TaNb2B2 [P4/mbm] by DFT-PBE -> V/N 12.8 Å3/atom
Li2FeO3 [C2, monoclinic], transition: Néel by r2SCAN+U fit to orders, mean field -> Néel temperature in the mean-field approximation from a fit to the energies of magnetic configurations 56 K
cerium fluorocarbonate (Ce(CO3)F) [P-62m, hexagonal] by DFT-r2SCAN -> energy above the convex hull of competing phases 22 meV/atom
LiSnF3 [R3m, rhombohedral], compare: mixture by DFT-PBEsol -> GGA-PBEsol bandgap E_g 3.66 eV
TlCoIO6 [P312] by r2SCAN+U -> V/N 12.3 Å3/atom
BaPtH4 [C2/c, monoclinic] by DFT-r2SCAN -> V/N 14.2 Å3/atom
K2LiAlH6 [R-3m] by DFT-r2SCAN -> V/N 12.1 Å3/atom
Zn2Mn2TeO8 [C2/m, monoclinic] by DFT-r2SCAN -> net magnetic moment μ 0.00 Bohr magnetons per atom
sodium tetrafluorobromate (NaBrF4) [I4/mcm, tetragonal] by DFT-r2SCAN -> incompressibility 34 GPa
AgSbI4 [P2/m, monoclinic] by DFT-HSE06 -> calculated VBM–CBM gap 1.90 eV
MgAl3GeS5 [P-3m1, trigonal] by DFT-r2SCAN -> net magnetic moment μ 0.00 Bohr magnetons per atom
monoclinic bismuth(III) oxide by DFT-PBE -> ρ_calc 8.93 g/cm3, energy above the convex hull of competing phases -46 meV/atom, cohesive energy 4.08 eV/atom [experiment: density 9.2 g/cm³ (bismite, 298 K), cohesive energy 1735.6 kJ/mol (298 K, standard enthalpy of atomisation)]